Within DFT (PBEsol), Cs2PbCdBr5Cl (space group Pmmm, no. 47) is found to have an electron band mass of 0.34 m_e.
a (110)-oriented MnFeB8 surface (space group P2/m, no. 10) (film thickness 5.0 Å) was studied in DFT (r2SCAN), where its density of states within about 0.2 eV of the Fermi energy equals 0.142 states/eV per atom, its electron spin polarization in an energy window around E_F equals 3.41 % and its highest spin moment of any atom equals 0.880 Bohr magnetons.
Within DFT (PBE), O substituting for N (site 6 of 6) in In5GaN6 (space group P3m1) (16.7% O) is found to have a cell parameter a of 3.537 Å, a c-axis length of 17.33 Å, an average distance from the dopant site to its 4 nearest neighbors of 2.233 Å and a per-atom volume change ΔV/V_0 of 1.736 %.
An isolated sheet of BiSc2SbTe6 was studied in hybrid DFT (HSE06) (remark: doubtful), where its E_vac − E_VBM equals 5.46 eV.
MgGeBr6 (space group R3) was studied in SevenNet-0+D3(BJ) (machine-learned potential), where its volume per atom equals 29.4 Å³/atom.
Within DFT (PBE), the (010) surface of YSc2N3 (space group C2/m) (9.9 Å film) is found to have a surface formation energy of 2.07 J/m2.
MgZn3O4 (space group R3m, no. 160) was studied in DFT (PBEsol), where its volume per atom equals 11.8 Å³/atom.
Within HSE06@PBE, a (100)-oriented film of RbGaF4 (≈7-Å-thick layer with the outermost F substituted by Cl, indices in the ordered crystal's lattice basis) is found to have an E_vac − E_CBM of 2.39 eV.
a (100)-oriented Ga3PAs2 surface (space group I-4m2, no. 119) (film thickness 4.0 Å) was studied in PBEsol+D3, where its calculated minimum direct band gap equals 1.474 eV.
Within DFT (LDA), the (11-20) surface of GeSi2 (space group P3m1) (3.9 Å film, hydrogen-capped) is found to have an E_vac − E_VBM of 5.20 eV.
Within DFT (PBE), Cu2AlGaS4 (space group I-4, no. 82) (remark: doubtful) is found to have an ε_∞ (isotropic average) of 7.629 and a polarization-averaged long-wavelength refractive index of 2.762.
The (100) surface of beta-Li2SO4 (space group P21/c) (8.1 Å film) was studied in HSE06@PBE, where its E_vac − E_CBM equals 1.00 eV.
A (001) film of NbH (about 8 Å thick, with F for the outermost H) was studied in DFT (PBE), where its density of states within about 0.2 eV of the Fermi energy equals 1.071 states/eV per atom.
A (110)-oriented film of gold (~13 Å thick, outermost Au replaced by Pt) was studied in DFT (PBE), where its density of states within about 0.2 eV of the Fermi energy equals 0.593 states/eV per atom.
a (001)-oriented MoPt2-type VNi2 surface (film thickness 7.5 Å) was studied in DFT (PBEsol), where its work function φ equals 5.00 eV.
Within PBEsol+D3(BJ), Li_i^0 in IGZO (space group R3m, no. 160) (28 atoms per supercell, pure elements as reference) (remark: doubtful: it includes the strain energy of another functional's geometry) is found to have a formation energy of -0.30 eV.